Calculated properties

r²SCAN+rVV10 predicts that Cl1 F1 Rb1 in I4/mmm, tetragonal has a maximum n⁷p²/(ρv) for Brillouin scattering of 418.5 10⁻⁹ m² s/kg, a pressure coefficient of the mean refractive index of 17.70 10⁻³ per GPa, a max. stress optical coefficient (SOC) of 33.64 per TPa and a highest AO figure of merit for longitudinal acoustic waves of 16.3 10⁻¹⁵ s³/kg.
DD-r²SCANH with spin-orbit coupling predicts that As2 H4 K1 Na1 in C2, monoclinic has a calculated E_gap of 4.06 eV.
r2SCAN meta-GGA gives B2 K1 P2 in Pmc2₁, orthorhombic an a* minus b* in the CIE L*a*b* colour space of 15.
r2SCAN meta-GGA predicts that monoclinic AlNbO4 in C2/m has an average volume per atom of 11.8 Å³/atom.
r2SCAN meta-GGA predicts that Cl1 La2 N1 in R3̄m, rhombohedral has an average volume per atom of 22.0 Å³/atom.
r2SCAN meta-GGA gives As4 Sn3 Sr1 in R3̄m, rhombohedral a r2SCAN logarithmically averaged phonon energy ħω_log of 12.3 meV and a r2SCAN product λ⟨ω²⟩ of EPC constant and mean square phonon frequency of 70 meV².
Boltzmann equation in PET-MAD, on a structure that the potential relaxed and DFT didn't predicts that zircon-type LaVO₄ (temperature: 300) has a relative coherence contribution to the lattice thermal conductivity at 300 K (BTE, machine-learned potential) of 5 %, a MLIP-BTE ratio of four-phonon to total scattering for heat-conducting modes at T = 300 K of 13 % and a cutoff MFP giving half of the total lattice thermal conductivity at 300 K by the BTE with a machine-learned force field of 27.3 nm.
r2SCAN meta-GGA predicts that LiMgIn in P3m1 has an average volume per atom of 20.7 Å³/atom.